crystal	symmetry	case	functional	result
Hf3Ni5	Cmcm	(001) surface	the study of adsorption in HSE06+D4 (starting from r2SCAN's structures)	OH adsorption energy (HSE06+D4) -2.00 eV; E_ads(Cl) from HSE06+D4 -2.50 eV; E_ads(Cl) − E_ads(OH) (HSE06+D4) -0.49 eV
smirnite (Bi2O5Te)	-	(100) facet	the study of adsorption in HSE06+D4 (starting from r2SCAN's structures)	OH adsorption energy (HSE06+D4) 1.99 eV
BWO (Bi2WO6)	#41	(100) facet	the study of adsorption in HSE06+D4 (starting from r2SCAN's structures)	OH adsorption energy (HSE06+D4) 1.60 eV
AlGeO3 (10-10)	#162	slab: large	the study of adsorption in HSE06+D4 (starting from r2SCAN's structures)	OH adsorption energy (HSE06+D4) 1.45 eV
BaCd2O3 (110)	#59	slab: large	the study of adsorption in HSE06+D4 (starting from r2SCAN's structures)	OH adsorption energy (HSE06+D4) 1.31 eV
Ga3InO6 (010)	#2	-	the study of adsorption in HSE06+D4 (starting from r2SCAN's structures)	OH adsorption energy (HSE06+D4) 2.33 eV
monoclinic gallium(III) oxide (100)	-	-	the study of adsorption in HSE06+D4 (starting from r2SCAN's structures)	OH adsorption energy (HSE06+D4) 2.33 eV
HN2Ti3 (10-12)	#164	-	the study of adsorption in HSE06+D4 (starting from r2SCAN's structures)	OH adsorption energy (HSE06+D4) -2.01 eV; E_ads(Cl) from HSE06+D4 -2.65 eV; E_ads(Cl) − E_ads(OH) (HSE06+D4) -0.64 eV
InNbO3	R-3	(0001) surface	the study of adsorption in HSE06+D4 (starting from r2SCAN's structures)	OH adsorption energy (HSE06+D4) 1.29 eV
La2MgTiO6	P21/c	(010) surface	the study of adsorption in HSE06+D4 (starting from r2SCAN's structures)	OH adsorption energy (HSE06+D4) 1.05 eV
BaWO4	P21/c	(010) surface	the study of adsorption in HSE06+D4 (starting from r2SCAN's structures)	OH adsorption energy (HSE06+D4) 1.88 eV
B-type yttria (20-1)	-	-	the study of adsorption in HSE06+D4 (starting from r2SCAN's structures)	OH adsorption energy (HSE06+D4) 1.60 eV